With HSE06, we obtain for H_i^0 in SrBaSe2O6 (#148) (30-atom cell, from the pure elements) an E_f of 0.60 eV. With PBEsol, we obtain for V_Au^0 in Bi2AuY (#12) (32-atom cell, from the pure elements) an E_f of 0.61 eV. With LDA, we obtain for La_i^0 in Ag3LaSb2 (#164) (36-atom cell, from the pure elements) (remark: doubtful: it includes the strain energy of another functional's geometry) an E_f of 2.03 eV. With r2SCAN, we obtain for V_Pd^0 (site 1 of 2) in SnPd6Ba2Sb (#12) (30-atom cell, from the pure elements) an E_f of 0.75 eV.